Calculated properties

Task: estimate the r2SCAN result for K2AgCu3F12 (potassium silver copper fluoride) (Cm).
Answer: g(EF) 0.22 per eV per atom

Q: What does r2SCAN give for SrRu2Ge3 (strontium ruthenium germanide) (Cmcm)?
A: The g(EF) is 0.42 per eV per atom.

Task: estimate the r2SCAN result for V3Zn3N (vanadium zinc nitride) (Fd-3m).
Answer: g(EF) 0.65 per eV per atom

Task: estimate the r2SCAN result for Zr4Ni7Ge6 (zirconium nickel germanide) (Im-3m).
Answer: g(EF) 0.72 per eV per atom